Simulation summary

| formula | system | theory | remark | result |
|---|---|---|---|---|
| reaction [Pd(H2O)4]²⁺ + C2H2N3⁻ ⇌ [Pd(C2H3N3)(OH)(H2O)2]⁺ + H2O in aqueous solution | ligand, in any protonation state: 1,2,4-triazole | ωB97M-V/SMD//B3LYP-D4 with 12 explicit outer waters plus a DLPNO-CCSD(T) correction found without them | the same calculation in ωB97M-V/SMD missed its lab check; the method's mean absolute error on like measurements is 2.3 log units; a structure keeps a stray imaginary mode | log₁₀ K_bind (25 °C) 15.7 |
| reaction of [Zn(NH2OH)(H2O)5]²⁺ with NH2OH in water to give [Zn(NH2OH)2(H2O)4]²⁺ and H2O | ligand, in any protonation state: hydroxylamine | PBE0-D3(BJ)/SMD//B3LYP-D4 with 12 explicit outer waters | the same calculation in ωB97M-V/SMD missed its lab check; the method's mean absolute error on like measurements is 2.2 log units | log₁₀ K_bind (25 °C) 4.4 |
| aqueous-phase ligand substitution [Mn(H2O)6]²⁺ + C5H7O2⁻ → [Mn(C5H7O2)(H2O)4]⁺ + 2 H2O | ligand, in any protonation state: acetylacetonate | r2SCAN-D4/SMD//B3LYP-D4 with no outer waters | the same calculation in ωB97M-V/SMD missed its lab check; the method's mean absolute error on like measurements is 8.8 log units | log₁₀ K_bind (25 °C) 13.6 |
| the aqueous equilibrium [Ru(NH3)4(H2O)2]²⁺ + NH3 ⇌ [Ru(NH3)5(H2O)]²⁺ + H2O | - | ωB97M-V/SMD//B3LYP-D4 with no outer waters | this method missed its lab check; the method's mean absolute error on like measurements is 8.1 log units | log₁₀ K_bind (25 °C) 6.4; ΔG° of reaction at 25 °C -36.6 kJ mol⁻¹ |
| the aqueous equilibrium [AlF5(H2O)]²⁻ + F⁻ ⇌ [AlF6]³⁻ + H2O | - | ωB97M-V/SMD//B3LYP-D4 with no outer waters | this method missed its lab check; the method's mean absolute error on like measurements is 8.1 log units | log₁₀ K_bind (25 °C) 5.4; ΔG° of reaction at 25 °C -30.9 kJ mol⁻¹ |
| the aqueous equilibrium [AgCl2]⁻ + Cl⁻ + H2O ⇌ [AgCl3(H2O)]²⁻ | - | PBE0-D3(BJ)/SMD//B3LYP-D4 with 12 explicit outer waters | the same calculation in ωB97M-V/SMD missed its lab check; the method's mean absolute error on like measurements is 2.2 log units | log₁₀ K_bind (25 °C) -4.3 |
| anation of [CoF2(H2O)4]⁺ by F⁻ to yield [CoF3(H2O)3] and H2O in aqueous medium | - | ωB97M-V/SMD//B3LYP-D4 with 12 explicit outer waters plus a DLPNO-CCSD(T) correction found without them | the same calculation in ωB97M-V/SMD missed its lab check; the method's mean absolute error on like measurements is 2.3 log units | log₁₀ K_bind (25 °C) 3.6 |
| ligand exchange reaction [Au(H2O)4]³⁺ + CH2N5⁻ → [Au(CH3N5)(OH)(H2O)2]²⁺ + H2O in water | ligand, in any protonation state: 5-aminotetrazolate | PBE0-D3(BJ)/SMD//B3LYP-D4 with 12 explicit outer waters | the same calculation in ωB97M-V/SMD missed its lab check; the method's mean absolute error on like measurements is 2.2 log units | log₁₀ K_bind (25 °C) 16.8 |
| formation of [MnF(H2O)5]⁺ from [Mn(H2O)6]²⁺ and F⁻ in water with loss of H2O | - | ωB97M-V/SMD//B3LYP-D4 with 12 explicit outer waters | this method missed its lab check; the method's mean absolute error on like measurements is 1.8 log units | log₁₀ K_bind (25 °C) 2.0; ΔG° of reaction at 25 °C -11.5 kJ mol⁻¹ |
| reaction [Cu(H2O)6]²⁺ + CH2N5⁻ ⇌ [Cu(CH2N5)(H2O)5]⁺ + H2O in aqueous solution | ligand, in any protonation state: 5-aminotetrazolate | LC-ωPBE-D3(BJ)/SMD//B3LYP-D4 with no outer waters | the same calculation in ωB97M-V/SMD missed its lab check; the method's mean absolute error on like measurements is 8.8 log units | log₁₀ K_bind (25 °C) 10.3 |
| reaction of [Sr(H2O)9]²⁺ with NH3 in water to give [Sr(NH3)(H2O)8]²⁺ and H2O | - | ωB97M-V/SMD//B3LYP-D4 with no outer waters | this method missed its lab check; the method's mean absolute error on like measurements is 8.1 log units | log₁₀ K_bind (25 °C) -1.2; ΔG° of reaction at 25 °C 6.8 kJ mol⁻¹ |
| complexation reaction [CrCl3(H2O)3] + Cl⁻ ⇌ [CrCl4(H2O)2]⁻ + H2O in aqueous solution | - | ωB97M-V/C-PCM//B3LYP-D4 with no outer waters | the same calculation in ωB97M-V/SMD missed its lab check | log₁₀ K_bind (25 °C) 2.2 |
| reaction of [Zn(NH3)(H2O)5]²⁺ with NH3 in water to give [Zn(NH3)2(H2O)4]²⁺ and H2O | - | DLPNO-CCSD(T)/CBS//B3LYP-D4 plus ωB97M-V/SMD solvation with no outer waters | the same calculation in ωB97M-V/SMD missed its lab check; the method's mean absolute error on like measurements is 9.5 log units | log₁₀ K_bind (25 °C) 4.1 |
| ligand-exchange equilibrium [Al(H2O)6]³⁺ + C6H8N3O2⁻ ⇄ [Al(C6H8N3O2)(H2O)3]²⁺ + 3 H2O in aqueous medium | ligand, in any protonation state: L-histidinate | DLPNO-CCSD(T)/CBS//B3LYP-D4 plus ωB97M-V/SMD solvation with no outer waters | the same calculation in ωB97M-V/SMD missed its lab check; the method's mean absolute error on like measurements is 9.5 log units | log₁₀ K_bind (25 °C) 26.9 |
| the aqueous equilibrium [HfCl2(H2O)5]²⁺ + Cl⁻ ⇌ [HfCl3(H2O)5]⁺ | - | PBE0-D3(BJ)/SMD//B3LYP-D4 with no outer waters | the same calculation in ωB97M-V/SMD missed its lab check; the method's mean absolute error on like measurements is 8.8 log units | log₁₀ K_bind (25 °C) 6.9 |
| reaction [In(H2O)6]³⁺ + NH3 ⇌ [In(NH3)(H2O)5]³⁺ + H2O in aqueous solution | - | ωB97M-V/SMD//B3LYP-D4 with 12 explicit outer waters | this method missed its lab check; the method's mean absolute error on like measurements is 1.8 log units | log₁₀ K_bind (25 °C) 7.1; ΔG° of reaction at 25 °C -40.3 kJ mol⁻¹ |
| reaction [Cu(NH3)(H2O)4]²⁺ + NH3 ⇌ [Cu(NH3)2(H2O)4]²⁺ in aqueous solution | - | PBE0-D3(BJ)/SMD//B3LYP-D4 with no outer waters | the same calculation in ωB97M-V/SMD missed its lab check; the method's mean absolute error on like measurements is 8.8 log units | log₁₀ K_bind (25 °C) 8.1 |
| the aqueous equilibrium [Fe(CN)3(H2O)3]⁻ + CN⁻ ⇌ [Fe(CN)4(H2O)2]²⁻ + H2O | ligand, in any protonation state: cyanide | r2SCAN-D4/SMD//B3LYP-D4 with 12 explicit outer waters | the same calculation in ωB97M-V/SMD missed its lab check; the method's mean absolute error on like measurements is 1.9 log units; a species may have a lower form | log₁₀ K_bind (25 °C) 21.7 |
| the aqueous equilibrium [Cr(NH3)(H2O)5]³⁺ + NH3 ⇌ [Cr(NH3)2(H2O)4]³⁺ + H2O | - | r2SCAN-D4/SMD//B3LYP-D4 with 12 explicit outer waters | the same calculation in ωB97M-V/SMD missed its lab check; the method's mean absolute error on like measurements is 1.9 log units | log₁₀ K_bind (25 °C) 3.9 |
| the aqueous equilibrium [TeCl4(H2O)2] + Cl⁻ ⇌ [TeCl5]⁻ + 2 H2O | - | ωB97M-V/SMD//B3LYP-D4 with 12 explicit outer waters | this method missed its lab check; the method's mean absolute error on like measurements is 1.8 log units | log₁₀ K_bind (25 °C) 2.0; ΔG° of reaction at 25 °C -11.6 kJ mol⁻¹ |
| aqueous-phase ligand substitution [Ca(H2O)9]²⁺ + NO3⁻ → [Ca(NO3)(H2O)6]⁺ + 3 H2O | ligand, in any protonation state: nitrate | PBE0-D3(BJ)/SMD//B3LYP-D4 with no outer waters | the same calculation in ωB97M-V/SMD missed its lab check; the method's mean absolute error on like measurements is 8.8 log units | log₁₀ K_bind (25 °C) 6.3 |
| C3H6NO2⁻ binding to [Cu(H2O)4]⁺ in water to give [Cu(C3H6NO2)(H2O)] with release of 3 H2O | ligand, in any protonation state: β-alaninate | LC-ωPBE-D3(BJ)/SMD//B3LYP-D4 with no outer waters | the same calculation in ωB97M-V/SMD missed its lab check; the method's mean absolute error on like measurements is 8.8 log units | log₁₀ K_bind (25 °C) 13.6 |
| aqueous-phase conversion of [Bi(H2O)8]³⁺ to [BiF(H2O)7]²⁺ by coordination of F⁻ and loss of H2O | - | r2SCAN-D4/SMD//B3LYP-D4 with 12 explicit outer waters | the same calculation in ωB97M-V/SMD missed its lab check; the method's mean absolute error on like measurements is 1.9 log units | log₁₀ K_bind (25 °C) 3.6 |
| aqueous equilibrium [SbCl3(H2O)] + Cl⁻ ⇌ [SbCl4(H2O)]⁻ | - | DLPNO-CCSD(T)/CBS//B3LYP-D4 plus ωB97M-V/SMD solvation with no outer waters | the same calculation in ωB97M-V/SMD missed its lab check; the method's mean absolute error on like measurements is 9.5 log units | log₁₀ K_bind (25 °C) 4.3 |
| C2H4NO2⁻ binding to [Cu(H2O)4]⁺ in water to give [Cu(C2H4NO2)(H2O)] with release of 3 H2O | ligand, in any protonation state: glycinate | DLPNO-CCSD(T)/CBS//B3LYP-D4 plus ωB97M-V/SMD solvation with no outer waters | the same calculation in ωB97M-V/SMD missed its lab check; the method's mean absolute error on like measurements is 9.5 log units | log₁₀ K_bind (25 °C) 14.8 |
| the aqueous equilibrium [Zr(H2O)8]⁴⁺ + Cl⁻ ⇌ [ZrCl(H2O)7]³⁺ + H2O | - | ωB97M-V/SMD//B3LYP-D4 with 12 explicit outer waters plus a DLPNO-CCSD(T) correction found without them | the same calculation in ωB97M-V/SMD missed its lab check; the method's mean absolute error on like measurements is 2.3 log units | log₁₀ K_bind (25 °C) 3.9 |
| the aqueous equilibrium [Co(H2O)6]²⁺ + NO3⁻ ⇌ [Co(NO3)(H2O)5]⁺ + H2O | ligand, in any protonation state: nitrate | ωB97M-V/SMD//B3LYP-D4 with no outer waters | this method missed its lab check; the method's mean absolute error on like measurements is 8.1 log units | log₁₀ K_bind (25 °C) 1.9; ΔG° of reaction at 25 °C -11.0 kJ mol⁻¹ |
| ligand exchange reaction [In(H2O)6]³⁺ + NCS⁻ → [In(NCS)(H2O)5]²⁺ + H2O in water | ligand, in any protonation state: thiocyanate | r2SCAN-D4/SMD//B3LYP-D4 with no outer waters | the same calculation in ωB97M-V/SMD missed its lab check; the method's mean absolute error on like measurements is 8.8 log units | log₁₀ K_bind (25 °C) 10.0 |
| the aqueous equilibrium [HfCl5(H2O)]⁻ + Cl⁻ ⇌ [HfCl6]²⁻ + H2O | - | PBE0-D3(BJ)/SMD//B3LYP-D4 with 12 explicit outer waters | the same calculation in ωB97M-V/SMD missed its lab check; the method's mean absolute error on like measurements is 2.2 log units | log₁₀ K_bind (25 °C) -6.9 |
| aqueous-phase ligand substitution [Pt(H2O)4]²⁺ + C5H7O2⁻ → [Pt(C5H7O2)(H2O)2]⁺ + 2 H2O | ligand, in any protonation state: acetylacetonate | ωB97M-V/SMD//B3LYP-D4 with 12 explicit outer waters plus a DLPNO-CCSD(T) correction found without them | the same calculation in ωB97M-V/SMD missed its lab check; the method's mean absolute error on like measurements is 2.3 log units | log₁₀ K_bind (25 °C) 15.7 |
| aqueous binding of SO3²⁻ to [Cu(H2O)6]²⁺ yielding [Cu(SO3)(H2O)3] + 3 H2O | ligand, in any protonation state: sulfite | ωB97M-V/C-PCM//B3LYP-D4 with no outer waters | the same calculation in ωB97M-V/SMD missed its lab check | log₁₀ K_bind (25 °C) 26.5 |
| [GaCl2(H2O)4]⁺(aq) + Cl⁻(aq) ⇌ [GaCl3(H2O)](aq) + 3 H2O | - | r2SCAN-D4/SMD//B3LYP-D4 with no outer waters | the same calculation in ωB97M-V/SMD missed its lab check; the method's mean absolute error on like measurements is 8.8 log units | log₁₀ K_bind (25 °C) 9.9 |